| Formula | Space group | Case | Method | Position of the defect's donor level below E_CBM [eV] | Energy of the defect's acceptor level (E_VBM = 0) [eV] | Energy separation between the deepest defect level and the nearest band edge [eV] |
|---|---|---|---|---|---|---|
| La2O2Te | I4/mmm | Te vacancy | r²SCAN, against HSE06's band edges | 0.60 | 2.78 | 1.16 |